Simulation summary

Compound & Space group & System & Functional & Remark & Result & measured \\
\hline
(11$\bar{2}$0) TeO$_{3}$ surface & R$\bar{3}$c, rhombohedral & terminated by 2 O, with O beneath, from the bulk band edges & hybrid DFT (HSE06) & - & ionization potential 11.34 eV & - \\
10H-SiC & P3m1, trigonal & P dopant on a C site (P$_{C}$), site 1a at 0 0 0.68 & r2SCAN with HSE06 band edges & - & transition level above valence band (+1/0) 2.84 eV; transition level below conduction band (+1/0) 0.06 eV & SiC (6H, P63mc): defect level below the conduction band 110 meV, or 0.11 eV (for P, donor, cubic sites, electrical measurements), defect level below the conduction band 130 meV (for P, donor, cubic site) \\
Cs$_{3}$ZnH$_{5}$ & I4/mcm, tetragonal & Li interstitial defect (Li$_{i}$) & r2SCAN with HSE06 band edges & further charges may be stable & transition level above valence band (+1/0) 3.32 eV; transition level below conduction band (+1/0) 0.38 eV & - \\
HfZrO$_{4}$ & Pc, monoclinic & Al-C pair (Al$_{Hf}$–C$_{O}$), an ordered alloy & PBE0 & - & transition level above valence band (+3/0) 3.83 eV; transition level above valence band (0/-3) 3.96 eV & - \\
chalcopyrite CuGaSe2 & I-42d & interstitial Cu, in the growth that favours it most & r2SCAN with HSE06 band edges & - & formation energy with Fermi level at valence band top (charge +1) 0.74 eV; formation energy with Fermi level at valence band top (charge 0) 2.08 eV; formation energy with Fermi level at valence band top (charge -1) 3.95 eV & - \\
GaN0.929As0.071 & P63mc & random alloy & DFT (r2SCAN) & - & volume 12.0 Å³/atom & - \\
AlVO$_{4}$ & P$\bar{1}$, triclinic & O self-interstitial (O$_{i}$) & r2SCAN with HSE06 band edges & - & transition level above valence band (0/-1) 2.52 eV; transition level below conduction band (0/-1) 2.20 eV; transition level above valence band (-1/-2) 2.70 eV; transition level below conduction band (-1/-2) 2.02 eV & - \\
Si2N2O & Cmc21 & Al on Si's site next to O on N's site & hybrid DFT (HSE06) & - & metastable transition level above valence band (0/-1) 6.06 eV; metastable transition level below conduction band (0/-1) 0.55 eV & - \\